First-principles data

## K2NaCuF6 (space group Fm-3m)
DFT (PBEsol) results
maximum local spin moment: 1.127 μB

## Ba3SiO5 (space group I4/mcm), Mo substituting for Si, 1 in 4
HSE06 hybrid DFT results
remark: doubtful: differences from other cells or methods may come from unequal k-meshes, smearings or other settings
maximum local spin moment: 1.000 μB

## SrCrMn2F8 (space group Cmmm, No. 65), (100) face, thickness t = 7.0 Å
r2SCAN meta-GGA results
remark: not the ground state
maximum local spin moment: 4.360 μB

## ScTiCo2 (space group Fm-3m, No. 225), (110) face, thickness t = 6.4 Å
DFT (PBEsol) results
maximum local spin moment: 0.000 μB

## CaMn2NAs (space group Cmcm)
r2SCAN meta-GGA results
maximum local spin moment: 3.309 μB

## thallium nickelate (space group Pnma, No. 62), (100) face, thickness t = 8.0 Å
HSE06 hybrid DFT results
maximum local spin moment: 1.049 μB

## NiAgCu5 (space group R3m), (11-20) surface, 3.9 Å film
r2SCAN meta-GGA results
maximum local spin moment: 0.768 μB

## TiHf2NbO8 (space group Cmmm, No. 65), neutral O vacancy (VO) (next to 2 Hf and 1 Nb), simulation box of 24 atoms
TASK results
remark: doubtful: the cell's symmetry or starting geometry may have kept it from a lower structure
maximum local spin moment: 0.754 μB